Calculated properties

RPBE ΔSCF on r2SCAN+rVV10 geometries predicts that a surface Mo atom (bonded to H and 10 Mo; level with the adsorbate-free surface's top heavy atom; one of 2 alike) beside the adsorbed product of the step Et* → CH2=CH2* + H* (earlier: Et is adsorbed alone) on bare Mo(110) (coverage 0.89 per nm²) (remark: the product may have lower forms) has a core-level Mo 3d5/2 binding energy (from the Fermi level, calibrated to one measured line) of 227.71 eV and a core-level Mo 3d5/2 binding-energy shift (relative to the substrate's own line) of -0.18 eV.